DFT-HSE06 predicts that Cd4Zn2S3Te3 (#156) has a calculated largest E_g near the Fermi energy of 0.993 eV and a calculated energy separation between the highest filled and lowest empty states of 0.993 eV. r2SCAN+rVV10 predicts that a two-dimensional (2D) nanosheet of InSnSe3 (#162) (1 monolayer) has a formation energy from the elements of -0.42 eV/atom. PBEsol+DMFT gives Ti3InN (Cmmm) a largest long-lived d-shell local moment in the paramagnetic state of 0.185 μ_B and a largest unscreened (instantaneous) d-shell local moment of 1.605 μ_B. DFT-PBEsol gives the (100) surface of ordered Mg0.4Hg0.2Zn0.4Se (#119) (8.3 Å thick film) an E_vac − E_VBM of 5.55 eV. EAM (force field) predicts that Pt2AuCu (R-3m) has a Voigt–Reuss–Hill shear modulus of 44.26 GPa, a Hill-averaged Young's modulus of 123.8 GPa, a stiffness matrix element C11 of 316.2 GPa, a stiffness matrix element C12 of 195.4 GPa, a stiffness matrix element C13 of 157.4 GPa and a stiffness matrix element C33 of 225.9 GPa. DFT-r2SCAN predicts that a substitutional vanadium impurity at the Pt site (next to 5 S and 1 Se) in ordered PtS0.75Se0.75Te0.5 (#1) (1 in every 8 substituted) (remark: doubtful: it includes the strain energy of another functional's geometry) has a substitutional energy of -1.29 eV. MACE-MPA-0 (machine-learned potential) gives InAl5P2BiAs3 (P1) a mean atomic volume of 24.6 Å³/atom. DFT (LDA) predicts that I substituting for Br (site 2 of 3) in a sheet of AuAlClBr3 (1 in 18) (remark: doubtful) has an E_vac − E_VBM of 6.89 eV. DFT-r2SCAN predicts that the (11-20) surface of RbCoBiCl6 (#149) (6.7 Å thick film) (remark: doubtful: the result may have an error that comes from the set-up or the analysis) has a maximum local spin moment of 2.543 μ_B. DFT-r2SCAN predicts that the (100) surface of SrAgZn2In (#44) (6.5 Å thick film) has a γ_surf of 0.79 J/m2. HSEsol gives a substitutional Cl impurity at the O site (next to 2 Ir and 1 W) in IrWO5 (#38) (1 in every 20 substituted) an electronic density of states near the Fermi level (within about 0.4 eV) of 0.151 states/eV per atom. DFT-HSE06 gives a neutral Pd vacancy (next to 8 Pt and 4 Ru) in RuPt4Pd3 (I4/mmm) (32-atom cell, from the pure elements) (remark: doubtful: it includes the strain energy of another functional's geometry) an energy of formation of 0.91 eV. HSE12 gives the (100) surface of TaCo4Al3 (#139) (6.1 Å thick film) (remark: doubtful: it includes the strain energy of another functional's geometry) a γ_surf of 2.04 J/m2. DFT-r2SCAN predicts that a neutral O-site vacancy (site 1 of 6) in ordered SrHf0.75Ti0.25O3 (#2) (40-atom supercell, referenced to the pure elements) (remark: doubtful) has an energy of formation of 7.02 eV. DFT-r2SCAN predicts that the (010) surface of Cu2ZnSiSSe3 (#8) (7.7 Å thick film) has an E_vac − E_CBM of 3.91 eV. DFT-r2SCAN gives a substitutional P impurity at the Se site in a sheet of TiSe2 (1 in every 24 substituted) a substitutional energy of 1.70 eV. r2SCAN+SOC gives a substitutional In impurity at the Hf site in Hf2Ge (#140) (1 in every 16 substituted) an electronic density of states near the Fermi level (within about 0.4 eV) of 0.452 states/eV per atom. DFT-r2SCAN predicts that a substitutional La impurity at the Th site in K2SrThSe4 (#10) (1 in every 4 substituted) has an a of 7.695 Å, a lattice parameter b of 4.418 Å, a c of 8.044 Å, an average bond length at the dopant site (6 nearest neighbors) of 3.043 Å and a per-atom volume change ΔV/V_0 of 0.595 %. MS2 predicts that the (0001) surface of Mg2Ga (#194) (7.2 Å thick film) (remark: doubtful) has an electronic density of states near the Fermi level (within about 0.2 eV) of 0.462 states/eV per atom. DFT-PBEsol gives a substitutional P impurity at the S site (site 1 of 3) in ordered Mg0.75Hg0.25S (#31) (1 in every 16 substituted) a total spin magnetic moment of the cell of 1 μ_B and a maximum local spin moment of 0.371 μ_B. vdW-DF3-opt1 predicts that a substitutional Ga impurity at the Zn site (14-fold site) in Rh3NiZn4 (#123) (25% Ga doping) has an electronic density of states near the Fermi level (within about 0.4 eV) of 0.482 states/eV per atom. DFT-HSE06 gives a neutral Sr-site vacancy (next to 3 Pd) in Sr8Pd5Au (#82) (28-atom supercell, referenced to the pure elements) (remark: doubtful: it includes the strain energy of another functional's geometry) an energy of formation of 1.33 eV. DFT-PBEsol gives PtPd4Au4 (#139) a mean atomic volume of 15.6 Å³/atom. DFT-r2SCAN predicts that HfPdZn4 (#123) has an a of 3.021 Å and a c of 9.979 Å. DFT-PBEsol gives a (10-10)-oriented slab of AuBi (thickness ≈ 12 Å, Pb substituted for the outermost Bi) a mean nearest-neighbour distance of 2.835 Å, an out-of-plane distance between the outermost atoms of 10.29 Å and a shortest interatomic distance between a substituted site and the remainder of the film of 2.921 Å. DFT-r2SCAN predicts that a substitutional Si impurity at the P site in Li2SrAg2P2 (#166) (1 in every 8 substituted) has a substitutional energy of 1.49 eV. PET-OMAD-S (machine-learned potential) gives the (10-10) surface of Y2SnC (#194) (6.2 Å thick film) a γ_surf of 1.09 J/m2. PET-MAD-S 1.6+D3(BJ) (machine-learned potential) predicts that ordered Ga0.375Al0.625Sb (#160) has a Voigt–Reuss–Hill shear modulus of 26.87 GPa, a Hill-averaged Young's modulus of 68.77 GPa, a stiffness matrix element C11 of 93.40 GPa, a stiffness matrix element C12 of 33.82 GPa, a stiffness matrix element C13 of 28.31 GPa and a stiffness matrix element C33 of 100.4 GPa. DFT-PBEsol gives Sr4Pd2Au (#166) an electronic density of states near the Fermi level (within about 0.4 eV) of 0.558 states/eV per atom. BLYP gives a substitutional Sn impurity at the Ta site (site 2 of 2) in LaLuTa2O8 (#3) (1 in every 4 substituted) a total spin magnetic moment of the cell of 1 μ_B and a maximum local spin moment of 0.295 μ_B. DFT-HSE06 predicts that In substituting for Ge in Ge3Si3N8 (R3) (1 in 6) has a calculated largest E_g near the Fermi energy of 2.914 eV, a calculated energy separation between the highest filled and lowest empty states of 1.049 eV, a total spin magnetic moment of the cell of 1 μ_B and a maximum local spin moment of 0.500 μ_B. DFT (LDA) predicts that ordered HfPtSe1.5Te2.5 (#8) (remark: doubtful: it includes the strain energy of another functional's geometry) has a formation energy from the elements of -0.64 eV/atom.